Computed values

- rhombohedral ScVO3 [R-3, no. 148]: r2SCAN+U electron density-of-states effective mass 1.4 mₑ, effective density of states in the conduction band at 300 K 3.9e+19 cm^-3, energy offset of the next same-spin conduction band 0.24 eV, separation between Ec↑ and Ec↓ 0.97 eV, hole effective mass 6.6 mₑ, valence band DOS mass 14 mₑ
- rhombohedral LaMgPd4Al2 [R-3m, no. 166]: r²SCAN average Bader volume of La 22.6 Å³, average Bader volume of Mg 5.0 Å³, average Bader volume of Pd 24.4 Å³, average Bader volume of Al 9.1 Å³
- monoclinic K2NaSbCl6 [P2_1/c, no. 14]: r2SCAN with spin–orbit coupling valence-band spin splitting 0.00 meV, VB spin-splitting coefficient α 0.00 eV Å, magnitude of the conduction-band spin splitting 0.00 meV, conduction-band spin-splitting coefficient α 0.00 eV Å
- monoclinic Rb2KVCl6 [C2/m, no. 12]: r2SCAN+U+rVV10 average Bader volume of Rb 29.6 Å³, average Bader volume of K 19.5 Å³, average Bader volume of V 9.3 Å³, average Bader volume of Cl 33.2 Å³
- CoP4O11 [P21/c]: HSE06 computed minimum vertical gap between the valence and conduction bands 5.12 eV
- ZnNb6Te8 [P-3]: r²SCAN occupation n_5p per Te atom 4.2, centre of gravity of the occupied Te 5p states with respect to the Fermi energy -3.58 eV
- tetragonal TbNi10Si2 [P4/nmm, no. 129]: r²SCAN average Bader volume of Tb 14.5 Å³, average Bader volume of Ni 11.6 Å³, average Bader volume of Si 10.9 Å³
- Ca2PtIrO6 [C2/m]: r²SCAN band gap pressure coefficient -1.9 meV/GPa, computed band gap volume deformation potential 0.33 eV, computed volume deformation potential of the minimum direct band gap 0.25 eV, slope of ln(magnetic moment) vs. ln(volume) 0.25, incompressibility K 173 GPa
- monoclinic Sc6SbAs2Se3 [C2/m, no. 12]: r²SCAN C46 -8.7 GPa
- orthorhombic RbKPb2F6 [Amm2, no. 38]: r2SCAN shifted to the HSE06 gap with spin–orbit coupling direct absorption onset at α = 1 μm⁻¹ 4.36 eV, computed absorption onset energy minus bandgap 0.03 eV, direct absorption onset at α = 10 μm⁻¹ 4.89 eV, linear absorption coefficient (direct transitions, 589 nm) 0.00 per μm, limiting efficiency of a 0.5-micrometre-thick solar cell based on the direct absorption spectrum 0.0 %
- Tl2MgPu3O12 [C2/m]: r²SCAN hole eff. mass (b direction) 2.4 mₑ
- RbPSe3 [P3121]: HSE06 computed energy band gap 1.92 eV